Simulation summary

formula  space group  system  functional  remark  electron effective mass m* [m₀]
Cs4BiAsO5  Cm  -  v2-sregTM  -  1.28
Li2PbGeS3Se  Cm  -  WC  -  0.37
C10H22MgN4O16P4  P-1  at 2 GPa  rVV10  doubtful  6.56
C16H4Cl4N4  P-1  +0.5% biaxial strain in the (010) plane  HSE06+D3(BJ)  -  4.41